Calculated properties

F/Mo(100) at a coverage of 5.1 atoms/nm², recoil ejection of MoF from the surface, kick along the outward normal to the group MoF as a whole with ligands that it shared with its neighbours, which has 9 Mo-Mo and 1 F-Mo bonds to the surface and whose Mo lies 1.48 Å below the highest atom, 0.79 nm² cell at 0 K by r2SCAN molecular dynamics (remark: not checked against measurements; r2SCAN probably overstates the slab's magnetism) -> residual outward E_trans of escaped MoF (est., E_recoil = 7.331 eV) 0.11 eV, residual outward E_trans of escaped MoF (est., E_recoil = 10.23 eV) 3.10 eV
amorphous InGaZnO_x (In/Ga/Zn molar ratio 1/4/1), O atom (neighbours Ga at 1.95 Å (which has 5 O), Ga at 2.10 Å (5 O), In at 2.14 Å (5 O), In at 2.17 Å (6 O); 2.45 Å from the defect) at an O vacancy (charge 0; the missing O was bonded to 1 In, 2 Ga and 1 Zn; nearest metals Ga at 1.5 Å, Zn at 1.7 Å, Ga at 2.3 Å, In at 2.3 Å and Ga at 3.5 Å), convolved with a 1 eV broadening function, energies calibrated on the observed peak of ZnO by r2SCAN with a full core hole (remark: not checked against measurements; a learned potential made the glass) -> absolute height of the 1st of 4 peaks in the oxygen K-edge absorption spectrum 1.16 Mb, absolute height of the 2nd of 4 peaks in the oxygen K-edge absorption spectrum 0.64 Mb, O K-edge NEXAFS cross section at the 3rd of 4 maxima 0.77 Mb, peak absorption cross section σ_peak at the oxygen K edge (4th peak out of 4) 0.46 Mb
orthorhombic O₃PbZr, cobalt-on-lead substitution, at Wyckoff position 4g with 4 O neighbours, mean distance 2.50 Å, under its most favourable growth conditions, chemical potentials of 0 eV (Co) and -0.06 eV (Pb) relative to their elemental phases by r2SCAN with HSE06 band edges (remark: the defect may not keep this charge in a larger cell; not checked against measurements) -> defect formation energy at the valence band maximum (q = +5) -1.06 eV
cubic ordered Mg₀.₂₅Zn₀.₇₅Se (space group P4̄3m, #215), rhodium-on-zinc substitution, chemically ordered alloy by DD-RSH-CAM -> ZPL (h⁺ capture at q = -1) 2.49 eV, d_FC (hole capture, initial charge state -1) 0.38 eV, average phonon energy ⟨ħω⟩ for hole trapping at a defect of charge -1 21 meV, lower bound on the electron–phonon coupling strength (Huang–Rhys S) for hole capture at defect charge -1 17.9, classical barrier ΔE_b for non-radiative hole capture in the -1 charge state 2.93 eV, emission peak energy for radiative hole capture in charge state -1 2.11 eV
Zn₂SnO₄ (P₄₁₂₂) with F replacing 6.25% of the O atoms, i.e. 3.1×10²¹ F atoms per cm³, dopants neutral and periodically repeated, neighbours 3 Zn and 1 Sn, cell held at the undoped r2SCAN lattice, Wyckoff site symmetry 1, SOC off by r2SCAN (remark: not checked against measurements; another form is close in energy, and other methods may prefer it; the Fermi level is uncertain) -> height of the Fermi level above the conduction band bottom 1.840 eV
gas-phase protolysis Ru(EtCp)(dmpd) + HCOOH → Ru(HCOO)(dmpd) + EtCpH, EtCpH: 1-ethylcyclopentadiene, dmpd: 2,4-dimethylpentadienyl by transition-state theory with Eckart tunneling on PBE0-D3(BJ)//ωB97X-D3(BJ) (remark: the same calculation in ωB97M-V missed its lab check on rates) -> log10 of the high-pressure-limit rate constant (cm³ molecule⁻¹ s⁻¹) at 100 °C -36.4, log10 of the high-pressure-limit rate constant (cm³ molecule⁻¹ s⁻¹) at 200 °C -31.9, log10 of the high-pressure-limit rate constant (cm³ molecule⁻¹ s⁻¹) at 300 °C -28.8, log10 of the high-pressure-limit rate constant (cm³ molecule⁻¹ s⁻¹) at 400 °C -26.7
SnSSe (S-Sn-Se from the bottom) on SnSe₂ bilayer with the SnSe₂ layer on AbC and the SnSSe layer on BcA sites, atomic planes listed from the bottom, A/B/C for anions, layers strained to share one in-plane unit cell by rev-vdW-DF2 (remark: not checked against measurements) -> out-of-plane potential difference (top minus bottom, in vacuum) 269.8 mV, wavenumber of the rigid-layer shear mode 13.1 cm⁻¹, layer-breathing phonon frequency with the layers treated as rigid 27.0 cm⁻¹
free-standing (101) slab of polar orthorhombic (Pca21) HfO₂ with 8 cation layers, polarization axis c, -1.5% applied biaxial strain, adsorbate-free by PBEsol on r2SCAN+rVV10 geometries (remark: not checked against measurements) -> E_bulk(parent crystal, same strain) − E_bulk(monoclinic P21/c, unstrained) 79.7 meV per cation
zinc-blende Si₀.₅Ge₀.₅, niobium-on-silicon substitution, an ordered alloy, charge 0, spin 1/2, about D2d symmetry, nucleus: Si with 4 Ge at 2.39 to 2.40 Å, 3.97 Å from the atom with the most spin, mean of 8 alike by HSE06 (remark: the isotropic part lacks core polarization) -> ²⁹Si A-tensor principal component of least magnitude -24.1 MHz, ²⁹Si principal hyperfine coupling constant (intermediate in magnitude) -24.2 MHz, largest-magnitude principal component of A(²⁹Si) -27.5 MHz
an intermediate of the gas-phase ligand exchange Pt(CH3)2(cod) + SiH(CH3)3 → PtH(CH3)(cod) + Si(CH3)4, singlet, whose only reacting bonds are the old Pt-C and the new Pt-H; cod: 1,5-cyclooctadiene by PW6B95-D3(BJ)//ωB97X-D3(BJ) (remark: not checked against measurements) -> ΔH_298 with respect to the isolated reactants 13.9 kJ/mol
Si(111) surface with each topmost Si atom bonded to one Br atom, etch step (*Si)3SiBr + HF(g) → (*Si)2SiBrF + *SiH (HF breaking the Si-Si back bond), 1.15 nm² supercell by rev-vdW-DF2//r2SCAN+rVV10 (remark: r2SCAN+rVV10 missed its lab check on barriers; a higher saddle may lie on the way; other bonds change too; the product probably lies well above its usual form) -> reverse activation energy 1.46 eV
Al (space group Fm-3m), randomly placed F atoms on Al sites, 5.8 per 100 lattice sites by PBEsol (remark: many defects may have changed form on relaxing) -> typical F–F NN distance 3.29 angstrom, typical nearest-neighbor distance from F to Al 1.93 angstrom, typical Al–Al NN distance 2.78 angstrom
amorphous InGaZnO_x (In/Ga/Zn molar ratio 1/3/2), O atom (bonded to 1 In, 1 Ga and 1 Zn at 1.81 to 2.16 Å), melt-quench model no. 6, without defects by r2SCAN with semicore states (remark: such values missed their lab check; a learned potential made the glass) -> NQCC C_Q for ¹⁷O 5.22 MHz
wurtzite GaN (space group P6₃mc, #186), gold-on-gallium substitution, charge +1, spin 3/2, about C3v symmetry, nucleus: N with 3 Ga at 1.95 to 1.96 Å and 1 Au at 2.12 Å, 2.12 Å from the atom with the most spin, mean of 4 alike by r2SCAN on HSE06 geometries -> ¹⁴N quadrupole coupling constant e²qQ/h 2.49 MHz, atomic spin population (Voronoi partitioning) 0.429 electrons
Pca2₁ HfO₂ with Al on 12.5% and W on 6.25% of the cation sites, 0 GPa, Hf₂₆Al₄W₂O₆₄ quasirandom supercell, single configuration by PBEsol (remark: not checked against measurements) -> one third of the trace of the optical dielectric tensor 5.13
amorphous ternary oxide containing indium and zinc in a mole ratio of 1 to 5, O atom (neighbours In at 2.01 Å (which has 4 O), Zn at 2.01 Å (4 O), Zn at 2.12 Å (4 O), Zn at 2.27 Å (4 O); 2.29 Å from the defect) at an O vacancy (charge 0; the missing O was bonded to 1 In and 3 Zn; nearest metals Zn at 1.7 Å, Zn at 1.9 Å, Zn at 2.0 Å, In at 2.6 Å and Zn at 3.1 Å), convolved with a 1 eV broadening function, energies calibrated on the observed peak of ZnO by r2SCAN with half a core hole (remark: not checked against measurements; a learned potential made the glass; it may ionize in a larger cell) -> absolute height of the 1st of 4 peaks in the oxygen K-edge absorption spectrum 0.58 Mb, absolute height of the 2nd of 4 peaks in the oxygen K-edge absorption spectrum 0.95 Mb, O K-edge NEXAFS cross section at the 3rd of 4 maxima 0.88 Mb, peak absorption cross section σ_peak at the oxygen K edge (4th peak out of 4) 0.82 Mb
β-Ga2O3 (space group C2/m), interstitial O, net spin 1 μB at charge -1 and 0 μB at charge -2, in a metastable form at charge -2 by HISS (remark: one charge is never the lowest (negative U); the host also self-traps holes; such values missed their lab check) -> photon energy of vertical emission on hole capture at charge -2, if radiative 1.43 eV
hexagonal Si₂Ta (space group P6₂22, #180), P trapped at a vacancy of Ta, P adjacent to 7 Si and 2 Ta, including the cost of creating the vacancy, PH₃ as P source with H₂ as by-product, elemental reservoir for the removed Ta by RPBE on rescaled r2SCAN geometries (remark: not checked against measurements) -> heat of solution without zero-point correction 4.23 eV, impurity solution energy after r2SCAN zero-point correction 4.04 eV
cubic MgO (space group Fm3̄m, #225), complex formed by a nitrogen-on-oxygen substitution and the hydrogen interstitial, charge -1, spin 1/2, about Cs symmetry, nucleus: Mg with 1 H at 1.85 Å, 1 N at 2.03 Å and 5 O at 2.09 to 2.26 Å, 1.85 Å from the atom with the most spin by PBEsol on HSE06 geometries (remark: this charge is never the stable one; the isotropic part lacks core polarization) -> isotropic hyperfine constant a(²⁵Mg) -1.65 MHz, b(²⁵Mg) = (A∥ − a)/2 -0.77 MHz
As vacancy near the interface of In₀.₅Al₀.₅As strained in-plane to the In₀.₅Ga₀.₅As(001) lattice, 6.6 Å into the In0.5Ga0.5As from interface 1, at a site bonded to 2 Ga + 2 In, Fermi level at the VBM of In0.5Ga0.5As, against grey As by r2SCAN (remark: one site in one model; the defect moves or rebonds away from this site; not converged with the cell's size; not checked against measurements) -> E_f (q = -3) 4.86 eV
Zr solute atom in the Σ9 (114)/[11̄0] symmetric tilt GB of face-centred cubic Cu, 1 solute atom per 1.08 nm² by r2SCAN (remark: this method missed its lab check) -> segregation energy at the preferred site with respect to the substitutional position in bulk Cu (negative = exothermic) -0.95 eV
amorphous ternary oxide containing gallium and zinc in a mole ratio of 5 to 1, Zn atom (bonded to 4 O; 3.65 Å from the defect) at interstitial H (charge +1; as a hydroxyl; nearest metals Ga at 2.4 Å, Ga at 2.5 Å, Ga at 2.9 Å, Ga at 3.0 Å and Ga at 3.0 Å) by r2SCAN (remark: such values missed their lab check; a learned potential made the glass) -> ⁶⁷Zn C_Q -20.5 MHz, asymmetry parameter η of the electric field gradient tensor 0.83
initially bare hexagonal La₂O₃(0001) after adsorption of 7.5 HCl per nm², removal of one surface atom as H2O(g), surface unit cell of 1.20 nm² by HSE06//r2SCAN+rVV10 (remark: not checked against measurements; a rebuilt layer, which a real surface needn't reach; an upper bound) -> removal energy at the easiest site found, with any ligands taken from the surface 1.60 eV
substitutional Mg on the Sc site at the Σ5 (310)[001] symmetric tilt grain boundary in L1₂-ordered Al₃Sc, solute at its minimum-energy site, area per solute 1.06 nm² by r2SCAN -> distance from the Mg solute to the nearest Al atom 2.94 angstrom, distance from the Mg solute to the nearest Sc atom 3.31 angstrom, Bader charge of the Mg solute 1.52 e, Voronoi cell volume of the Mg solute 21.2 Å3
Si occupying Mo sites at the (211) twin boundary of C11b MoSi₂, substituting on the most open Mo site, one antisite atom per 0.85 nm² by r2SCAN (remark: not checked against measurements) -> energy of the segregated solute minus that of the solute on a substitutional site in bulk MoSi₂ -1.46 eV
the gas-phase ligand exchange VCl4 + SiH3N(CH3)2 → V(N(CH3)2)Cl3 + SiH3Cl by CCSD(T)//ωB97X-D3(BJ) (remark: not checked against measurements) -> Δ_rH(298 K) -68.9 kJ/mol
B1-phase AlN with In occupying 8.33% and La occupying 8.33% of cation sites, 0 GPa, Al₄₀In₄La₄N₄₈ quasirandom supercell, single configuration by LDA (remark: the same calculation in r2SCAN+rVV10 missed its lab check) -> total energy difference with respect to the wurtzite phase 405.9 meV per formula unit
amorphous In-Ga-Zn oxide (In:Ga:Zn = 3:2:1), O atom (bonded to 2 Ga and 1 Zn; 2.64 Å from the defect) at an O vacancy holding one H (charge -1; as H on metal; the missing O was bonded to 1 In, 1 Ga and 2 Zn; nearest metals Ga at 1.8 Å, Zn at 1.8 Å, In at 2.4 Å, Zn at 2.4 Å and Ga at 2.6 Å) by LAK on r2SCAN geometries (remark: such values missed their lab check; a learned potential made the glass; it may ionize in a larger cell; metals trap two of the electrons, and in HSE06 such forms are almost never as stable as charge +1) -> NQCC C_Q for ¹⁷O 4.65 MHz
hexagonal SZn (space group P6₃mc, #186), B4 structure, tensile axis ∥ [101̄0], uniaxial stress state by HSE06 on r2SCAN geometries (remark: the same calculation in r2SCAN missed its lab check) -> ideal tensile strength (ITS) estimate at the critical strain from r2SCAN 11.4 GPa
zero-bias MIM junction of FE Hf₀.₅Zr₀.₅O₂(111) (Pca2_1) with Ru(0001) on both sides, 6 cation planes thick, ordered alloy, hcp Ru strained to fit the film, abrupt single-domain model, polarization counted from cubic fluorite, with Nb in place of the metal of the electrode's first plane at its top interface, polarized away from the top interface, at the interface that the polarization points toward by r2SCAN+rVV10 (remark: not checked against measurements) -> interfacial Hf–Ru contact density (Hf in the film, Ru in the electrode) 13.3 per nm², shortest distance from a film hafnium atom to an electrode ruthenium atom 2.93 angstrom, average length of interfacial contacts between Hf atoms of the film and Ru atoms of the electrode 3.24 angstrom
H interstitial in amorphous In-Sn-Zn-O (In:Sn:Zn = 3:1:2), simulation cell of 145 atoms, sample ID 3 by HSE06 (relaxed in HSE06) + transition-state theory with r2SCAN prefactors (remark: a learned potential made the glass; the activation energy is too high, to judge by measurements on In-Ga-Zn oxides) -> activation energy of the defect's diffusivity at charge +1, 100 to 400 °C 1.12 eV, lg(D_0 / cm² s⁻¹), charge state +1, Arrhenius fit over 100–400 °C -1.3
InP (space group F-43m), ordered alloy with As on 1 of 8 P sites, neutral In8P7As cell of symmetry F-43m, in shear on (111) along [11-2], other stresses relaxed by RPBE -> true shear stress at a shear strain of 21% 3.40 GPa, true shear stress at a shear strain of 24.5% 3.68 GPa, true shear stress at a shear strain of 28% 3.91 GPa, true shear stress at a shear strain of 31.5% 4.08 GPa, true shear stress at a shear strain of 35% 4.20 GPa, true shear stress at a shear strain of 38.5% 4.20 GPa